Computed values

Calculations on tetragonal CsAg₇Bi₈F₃₂ (#139) with GGA-PBEsol yield a shear modulus G of 21 GPa and a Young's modulus of elasticity of 58 GPa. With r2SCAN+rVV10, we obtain for monoclinic CaY₂HfTe₆ (#12) a shear modulus G of 14 GPa and a Young's modulus of elasticity of 35 GPa. Calculations on trigonal VBe₂C₂ (#164) with r²SCAN yield a shear modulus G of 230 GPa and a Young's modulus of elasticity of 522 GPa. Calculations on hexagonal Cs₃Ga₃C₁₆ (#191) with r2SCAN+rVV10 yield a shear modulus G of 49 GPa and a Young's modulus of elasticity of 121 GPa. With r²SCAN, we obtain for monoclinic Gd₈IrTa₇O₃₂ (#5) a shear modulus G of 74 GPa and a Young's modulus of elasticity of 191 GPa. With r²SCAN, we obtain for trigonal Nd₂Ti₃O₉ (#165) a shear modulus G of 93 GPa and a Young's modulus of elasticity of 240 GPa. With r²SCAN, we obtain for Cr5B6 (Cmmm) a shear modulus G of 218 GPa and a Young's modulus of elasticity of 509 GPa. Calculations on cubic Y₄CuTe₃ (#221) with r2SCAN+rVV10 yield a shear modulus G of 27 GPa and a Young's modulus of elasticity of 73 GPa. Calculations on tetragonal LiBaPt (#129) with r2SCAN+rVV10 yield a shear modulus G of 18 GPa and a Young's modulus of elasticity of 47 GPa. With r²SCAN, we obtain for tetragonal Ba₂₆EuGe₁₂O₃ (#87) a shear modulus G of 15 GPa and a Young's modulus of elasticity of 38 GPa. Calculations on monoclinic LiCaAlN₂ (#14) with r²SCAN yield a shear modulus G of 99 GPa and a Young's modulus of elasticity of 232 GPa. Calculations on tetragonal Ti₄Ru₂RhBi₂ (#139) with r²SCAN yield a shear modulus G of 31 GPa and a Young's modulus of elasticity of 80 GPa. Calculations on orthorhombic Mg₄TiNbRh₄ (#65) with r²SCAN yield a shear modulus G of 57 GPa and a Young's modulus of elasticity of 143 GPa. Calculations on Ba3YIn2O4 (P-421m) with r²SCAN yield a shear modulus G of 28 GPa and a Young's modulus of elasticity of 72 GPa. With r²SCAN, we obtain for tetragonal Rb₂MgZnF₆ (#123) a shear modulus G of 45 GPa and a Young's modulus of elasticity of 114 GPa. With r²SCAN, we obtain for monoclinic Cs₂Cu₃Se₄ (#12) a shear modulus G of 12 GPa and a Young's modulus of elasticity of 31 GPa.